First-principles data

Q: What does DD-PBE0 give for H_O (one H on an O site) in amorphous In-Sn-Zn oxide with In:Sn:Zn = 3:1:2 (averaged across sites) (remark: a learned potential made the glass; not checked against measurements)?
A: The ΔEr per H, empty vacancy (charge 0) + H2(g) → filled vacancy (charge +1), Fermi level at the conduction-band minimum, negative = exothermic is -0.35 eV and the ΔEr per H, empty vacancy (charge +2) + H2(g) → filled vacancy (charge +1), Fermi level at the conduction-band minimum, negative = exothermic is -0.33 eV.

Q: What does r²SCAN give for two H at a single O vacancy site in amorphous In Ga oxide with In and Ga in the atomic ratio 1:2 (averaged across sites) (remark: a learned potential made the glass; not checked against measurements)?
A: The ΔEr per H, empty vacancy (charge +2) + H2(g) → filled vacancy (charge 0), Fermi level at the conduction-band minimum, negative = exothermic is 0.27 eV.